Simulation summary

## SnSi5 (Imm2)
LDA results
remark: doubtful: the gap is so narrow that the bands may be inverted
conduction-band effective mass: 0.26 m_0